According to r2SCAN, LaIr2 on c-BN(001) has an interface energy of 3.03 J/m². At the r2SCAN level, CdZnTe2(001) with a NiZn overlayer shows an interface energy of 0.93 J/m². According to r2SCAN, CdS(0001) with an ErSi overlayer has an interface energy of -1.51 J/m². According to r2SCAN, Pt7Cu on c-BN(001) has an interface energy of 3.97 J/m². At the r2SCAN level, Si(110) with a ScB12 overlayer shows an interface energy of 1.29 J/m². At the r2SCAN level, AlGaAs2(001) with a LaRu2 overlayer shows an interface energy of -1.25 J/m². At the r2SCAN level, diamond(001) with a Zr2Si overlayer shows an interface energy of 3.58 J/m². At the r2SCAN level, F-terminated diamond(110) with a NiB overlayer shows an interface energy of -2.70 J/m². At the r2SCAN level, diamond(001) with an Er3Si5 overlayer shows an interface energy of 3.58 J/m². At the r2SCAN level, 3C-SiC(110) with a Ta5Si3 overlayer shows an interface energy of 2.55 J/m². At the r2SCAN level, Si(001) with a Gd3Si5 overlayer, with segregated B shows an interface energy of 1.09 J/m². According to r2SCAN, Re3B on H-terminated diamond(001) has an interface energy of 3.37 J/m². At the r2SCAN level, F-terminated diamond(001) with a Nb overlayer shows an interface energy of -1.82 J/m². According to r2SCAN, ZnO(10-10) with a VNi3 overlayer has an interface energy of 1.56 J/m². At the r2SCAN level, ZnO(000-1) with a CoSn2 overlayer shows an interface energy of 0.79 J/m². At the r2SCAN level, Hf2Ni on ZnSe(001) shows an interface energy of -0.04 J/m². According to r2SCAN, YCu5 on H-terminated diamond(001) has an interface energy of 1.46 J/m². According to r2SCAN, CdSe(10-10) with an ErH2 overlayer has an interface energy of -0.79 J/m². At the r2SCAN level, TiGa3 on AlSb(001) shows an interface energy of 1.13 J/m². According to r2SCAN, Si(111) with a Rh2Si overlayer, with segregated Ba has an interface energy of -0.14 J/m². According to r2SCAN, Si(001) with a Ta2Si overlayer, with segregated Sn has an interface energy of 1.50 J/m². According to r2SCAN, Si(111) with an Y3Si5 overlayer, with segregated Cl has an interface energy of -0.01 J/m². At the r2SCAN level, Bi on CdSe(000-1) shows an interface energy of 0.50 J/m². According to r2SCAN, Si(111) with a Sc3Si5 overlayer, with segregated S has an interface energy of 0.29 J/m².